Calculated properties

Formula	Symmetry	System	Method	Result
Cu3Au-type Mg3In	-	-	r2SCAN+rVV10	density of states within about 0.2 eV of the Fermi energy 0.366 states/eV per atom; mean Fermi velocity ⟨vF⟩ 10.86 10⁵ m/s
SnGe	R-3m	-	GGA-PBEsol	density of states within about 0.2 eV of the Fermi energy 0.203 states/eV per atom
trigonal NiCuAl3	P3m1	+3.6% [1-100]/[0001] shear strain	GGA-PBEsol	density of states within about 0.2 eV of the Fermi energy 0.201 states/eV per atom; elastic strain energy 4.807 meV per atom; shear stress 3.077 GPa
MgSiN2	P-6m2	-	revTPSS	density of states within about 0.2 eV of the Fermi energy 0.577 states/eV per atom; mean Fermi velocity ⟨vF⟩ 2.121 10⁵ m/s